DFT (PBEsol) gives Al₃BP₄ (P4̄3m) a ΔE_mix vs. F4̄3m AlP and F4̄3m BP of 158.9 meV per atom.